| Formula | Symmetry | Case | Method | Electron effective mass [electron masses] |
|---|---|---|---|---|
| C3BrN | P21/m | at 2 GPa | PBEsol+D3 | 0.72 |
| Cu$_2$InAlS$_2$Se$_2$ | P1, No. 1 | P = 4.5 GPa | PBEsol | 0.12 |